First-principles data

DFT (LDA) gives VWS₃Se [P3m1] an atomic volume of 17.3 Å^3/atom. DFT-HSE06 gives HfZrRuZn [I4/mmm] a Hill-averaged shear modulus GH of 81.14 GPa, a VRH-averaged elastic modulus E of 206.7 GPa, a C11 of 281.9 GPa, a C12 of 96.81 GPa, a C13 of 105.0 GPa and a C33 of 204.3 GPa. DFT-PBEsol predicts that ordered Cd₀.₂₅Hg₀.₇₅Se [I4̄2m] (remark: without LO-TO splitting) has an ω_max(Γ) of 184 cm⁻¹. HSE06+D3(BJ) gives InSiS₃ [C2/m] a calculated band gap of 2.49 eV. rVV10 gives LaBiO₂I₂ [P4mm] an electron band mass of 0.22 m_0. vdW-DF2 gives MgIn₂GeN₄ [I4̄2m] a directionally averaged hole effective mass (harmonic mean) of 0.193 m_0. BEEF-vdW gives ordered Cd₀.₈Hg₀.₂Te [R3m] an atomic volume of 37.5 Å^3/atom. DFT-PBEsol predicts that Na₂ZnHfSeS₃ [Cm] has a bulk modulus B of 31 GPa.